With r2SCAN, we obtain for an O atom (bonded to 1 In, 2 Ga and 1 Zn; 3.28 Å from the defect) at interstitial H (charge +1; as a hydroxyl; nearest metals Ga at 2.4 Å, Zn at 2.5 Å, Ga at 3.1 Å, Ga at 3.2 Å and Ga at 3.3 Å) in a-In–Ga–Zn–O with cation ratio In:Ga:Zn = 1:4:1 (remark: not checked against measurements; a learned potential made the glass; includes a lasting rearrangement of the glass; without the cell's charged background, about 0.2 eV higher per unit of positive charge; with the core hole its sign may differ) an O 1s XPS binding energy shift (initial-state approximation) referenced to the mean of all O sites in the defect-free film of 0.41 eV and a change in the atom's initial-state O 1s binding energy on introducing the defect of 0.11 eV.

With r2SCAN, we obtain for an O atom (bonded to 3 In and 1 Zn; 3.89 Å from the defect) at an O vacancy with one H 4.1 Å away (charge +1; as H on metal; the missing O was bonded to 4 In; the metals nearest to the vacant site are In at 2.2 Å, In at 2.3 Å, In at 2.5 Å, In at 2.7 Å and Zn at 2.9 Å) in amorphous oxide of In and Zn in the atomic ratio 5:1 (remark: not checked against measurements; a learned potential made the glass; without the cell's charged background, about 0.2 eV higher per unit of positive charge; with the core hole its sign may differ) an O 1s XPS binding energy shift (initial-state approximation) referenced to the mean of all O sites in the defect-free film of -0.53 eV and a change in the atom's initial-state O 1s binding energy on introducing the defect of -0.03 eV.

Calculations on an O atom (bonded to 3 Ga; 3.00 Å from the defect) at an O vacancy (charge +2; the missing O was bonded to 3 Ga; nearest metals Ga at 2.0 Å, Ga at 2.1 Å, Ga at 2.7 Å, Ga at 2.7 Å and Zn at 3.2 Å) in amorphous Ga-Zn oxide (Ga:Zn = 5:1) with r2SCAN (remark: not checked against measurements; a learned potential made the glass; without the cell's charged background, about 0.2 eV higher per unit of positive charge; with the core hole its sign may differ) yield an O 1s XPS binding energy shift (initial-state approximation) referenced to the mean of all O sites in the defect-free film of 0.57 eV and a change in the atom's initial-state O 1s binding energy on introducing the defect of 0.13 eV.

With r2SCAN, we obtain for an O atom (bonded to 2 Ga and 1 Zn; 3.33 Å from the defect) at interstitial H (charge +1; as a hydroxyl; nearest metals Zn at 2.5 Å, Ga at 2.7 Å, In at 2.8 Å, Zn at 3.0 Å and Zn at 3.1 Å) in amorphous In-Ga-Zn oxide (In:Ga:Zn = 1:3:6) (remark: not checked against measurements; a learned potential made the glass; without the cell's charged background, about 0.2 eV higher per unit of positive charge; with the core hole its sign may differ) an O 1s XPS binding energy shift (initial-state approximation) referenced to the mean of all O sites in the defect-free film of -0.17 eV and a change in the atom's initial-state O 1s binding energy on introducing the defect of 0.01 eV.

Calculations on an O atom (bonded to 3 In and 1 Zn; 3.44 Å from the defect) at interstitial H (charge -1; as a hydroxyl; nearest metals In at 2.6 Å, In at 2.7 Å, In at 2.7 Å, In at 3.0 Å and In at 3.1 Å) in a-In–Ga–Zn–O with cation ratio In:Ga:Zn = 4:1:1 with r2SCAN (remark: not checked against measurements; a learned potential made the glass; it may ionize in a larger cell; metals trap two of the electrons, and in HSE06 such forms are almost never as stable as charge +1; without the cell's charged background, about 0.2 eV higher per unit of positive charge; with the core hole its sign may differ) yield an O 1s XPS binding energy shift (initial-state approximation) referenced to the mean of all O sites in the defect-free film of -0.13 eV and a change in the atom's initial-state O 1s binding energy on introducing the defect of -0.05 eV.

With r2SCAN, we obtain for an O atom (bonded to 3 In and 1 Zn; 3.93 Å from the defect) at an O vacancy with one H 2.3 Å away (charge -1; as H on metal; the missing O was bonded to 2 In and 2 Ga; the metals nearest to the vacant site are In at 1.8 Å, Ga at 2.2 Å, In at 2.4 Å, Ga at 2.4 Å and In at 2.8 Å) in a-In–Ga–Zn–O with cation ratio In:Ga:Zn = 3:2:1 (remark: not checked against measurements; a learned potential made the glass; metals trap two of the electrons, and in HSE06 such forms are almost never as stable as charge +1; without the cell's charged background, about 0.2 eV higher per unit of positive charge; with the core hole its sign may differ) an O 1s XPS binding energy shift (initial-state approximation) referenced to the mean of all O sites in the defect-free film of 0.20 eV and a change in the atom's initial-state O 1s binding energy on introducing the defect of 0.00 eV.

With r2SCAN, we obtain for an O atom (bonded to 1 Ga and 2 Zn; 3.79 Å from the defect) at interstitial H (charge -1; as H on metal; nearest metals Ga at 1.5 Å, Ga at 2.7 Å, Ga at 2.8 Å, Ga at 3.2 Å and Zn at 3.3 Å) in a-InGaZnO4 at a low density of 5.53 g/cm³ (remark: not checked against measurements; a learned potential made the glass; usually not the lowest form at this charge; includes a lasting rearrangement of the glass; without the cell's charged background, about 0.2 eV higher per unit of positive charge; with the core hole its sign may differ) an O 1s XPS binding energy shift (initial-state approximation) referenced to the mean of all O sites in the defect-free film of -0.14 eV and a change in the atom's initial-state O 1s binding energy on introducing the defect of -0.02 eV.

Calculations on an O atom (bonded to 1 In and 3 Zn; 3.42 Å from the defect) at interstitial H (charge -1; as a hydroxyl; nearest metals Zn at 2.2 Å, Zn at 2.4 Å, Zn at 2.5 Å, Zn at 2.5 Å and Zn at 2.6 Å) in amorphous oxide of In and Zn in the atomic ratio 1:2 with r2SCAN (remark: not checked against measurements; a learned potential made the glass; it may ionize in a larger cell; metals trap two of the electrons, and in HSE06 such forms are almost never as stable as charge +1; includes a lasting rearrangement of the glass; without the cell's charged background, about 0.2 eV higher per unit of positive charge; with the core hole its sign may differ) yield an O 1s XPS binding energy shift (initial-state approximation) referenced to the mean of all O sites in the defect-free film of -0.05 eV and a change in the atom's initial-state O 1s binding energy on introducing the defect of 0.07 eV.

Calculations on an O atom (bonded to 1 In and 2 Ga; to 2 In and 2 Ga without the defect; 3.20 Å from the defect) at an O vacancy holding two H (charge 0; as two H on metals; the missing O was bonded to 2 In and 1 Ga; nearest metals Ga at 1.9 Å, Ga at 2.7 Å, In at 2.9 Å, Ga at 3.2 Å and In at 3.3 Å) in amorphous oxide of In and Ga in the atomic ratio 1:2 with r2SCAN (remark: not checked against measurements; a learned potential made the glass; with the core hole its sign may differ) yield an O 1s XPS binding energy shift (initial-state approximation) referenced to the mean of all O sites in the defect-free film of -0.98 eV and a change in the atom's initial-state O 1s binding energy on introducing the defect of -0.42 eV.

With r2SCAN, we obtain for an O atom (bonded to 2 In and 1 Ga; 2.42 Å from the defect) at interstitial H (charge +1; as a hydroxyl; nearest metals Zn at 2.3 Å, In at 2.6 Å, In at 2.6 Å, In at 2.6 Å and In at 3.0 Å) in a-In–Ga–Zn–O with cation ratio In:Ga:Zn = 3:1:1 (remark: not checked against measurements; a learned potential made the glass; the structure isn't a minimum in HSE06; includes a lasting rearrangement of the glass; without the cell's charged background, about 0.2 eV higher per unit of positive charge; with the core hole its sign may differ) an O 1s XPS binding energy shift (initial-state approximation) referenced to the mean of all O sites in the defect-free film of -0.02 eV and a change in the atom's initial-state O 1s binding energy on introducing the defect of 0.04 eV.

Calculations on an O atom (bonded to 1 Ga and 3 Zn; 3.14 Å from the defect) at an O vacancy (charge 0; the missing O was bonded to 1 Ga and 3 Zn; nearest metals Zn at 1.6 Å, Ga at 1.6 Å, Zn at 2.4 Å, Zn at 2.4 Å and Ga at 3.2 Å) in amorphous oxide of Ga and Zn in the atomic ratio 1:5 with r2SCAN (remark: not checked against measurements; a learned potential made the glass; with the core hole its sign may differ) yield an O 1s XPS binding energy shift (initial-state approximation) referenced to the mean of all O sites in the defect-free film of 0.15 eV and a change in the atom's initial-state O 1s binding energy on introducing the defect of -0.16 eV.

Calculations on an O atom (bonded to 3 Ga; 2.56 Å from the defect) at an O vacancy (charge +2; the missing O was bonded to 3 Ga; nearest metals Ga at 2.4 Å, Ga at 2.7 Å, Ga at 2.8 Å, Ga at 3.0 Å and Ga at 3.0 Å) in amorphous Ga2O3 with r2SCAN (remark: not checked against measurements; a learned potential made the glass; without the cell's charged background, about 0.2 eV higher per unit of positive charge; with the core hole its sign may differ) yield an O 1s XPS binding energy shift (initial-state approximation) referenced to the mean of all O sites in the defect-free film of -0.19 eV and a change in the atom's initial-state O 1s binding energy on introducing the defect of 0.29 eV.

With r2SCAN, we obtain for an O atom (bonded to 3 Ga; 3.46 Å from the defect) at an O vacancy holding two H (charge +2; as one H on metal and a hydroxyl; the missing O was bonded to 2 Ga and 2 Zn; nearest metals Ga at 1.7 Å, Ga at 2.3 Å, Zn at 2.4 Å, Zn at 2.5 Å and Ga at 3.5 Å) in amorphous oxide of Ga and Zn in the atomic ratio 2:1 (remark: not checked against measurements; a learned potential made the glass; without the cell's charged background, about 0.2 eV higher per unit of positive charge; with the core hole its sign may differ) an O 1s XPS binding energy shift (initial-state approximation) referenced to the mean of all O sites in the defect-free film of 0.51 eV and a change in the atom's initial-state O 1s binding energy on introducing the defect of 0.10 eV.

With r2SCAN, we obtain for an O atom (bonded to 2 Ga and 2 Zn; to 2 Ga and 1 Zn without the defect; 3.23 Å from the defect) at an O vacancy holding two H (charge 0; as two H on metals; the missing O was bonded to 1 Ga and 3 Zn; nearest metals Zn at 1.7 Å, Zn at 2.0 Å, Ga at 2.3 Å, Zn at 2.9 Å and Ga at 3.2 Å) in amorphous In-Ga-Zn oxide (In:Ga:Zn = 1:3:2) (remark: not checked against measurements; a learned potential made the glass; with the core hole its sign may differ) an O 1s XPS binding energy shift (initial-state approximation) referenced to the mean of all O sites in the defect-free film of 0.42 eV and a change in the atom's initial-state O 1s binding energy on introducing the defect of 0.55 eV.

Calculations on an O atom (bonded to 1 In and 2 Ga; 3.96 Å from the defect) at an O vacancy holding one H (charge -1; as H on metal; the missing O was bonded to 1 In and 2 Ga; nearest metals Ga at 1.7 Å, In at 1.9 Å, Ga at 2.1 Å, Ga at 3.1 Å and Ga at 3.6 Å) in amorphous oxide of In and Ga in the atomic ratio 1:5 with r2SCAN (remark: not checked against measurements; a learned potential made the glass; metals trap two of the electrons, and in HSE06 such forms are almost never as stable as charge +1; without the cell's charged background, about 0.2 eV higher per unit of positive charge; with the core hole its sign may differ) yield an O 1s XPS binding energy shift (initial-state approximation) referenced to the mean of all O sites in the defect-free film of -0.17 eV and a change in the atom's initial-state O 1s binding energy on introducing the defect of 0.04 eV.

Calculations on an O atom (bonded to 2 In and 2 Zn; 3.97 Å from the defect) at an O vacancy holding one H (charge -1; as H on metal; the missing O was bonded to 2 In and 1 Ga; nearest metals In at 2.0 Å, In at 2.1 Å, Ga at 2.1 Å, Zn at 2.7 Å and Zn at 3.2 Å) in amorphous In-Ga-Zn oxide (In:Ga:Zn = 2:1:1) with r2SCAN (remark: not checked against measurements; a learned potential made the glass; it may ionize in a larger cell; metals trap two of the electrons, and in HSE06 such forms are almost never as stable as charge +1; without the cell's charged background, about 0.2 eV higher per unit of positive charge; with the core hole its sign may differ) yield an O 1s XPS binding energy shift (initial-state approximation) referenced to the mean of all O sites in the defect-free film of -0.43 eV and a change in the atom's initial-state O 1s binding energy on introducing the defect of 0.01 eV.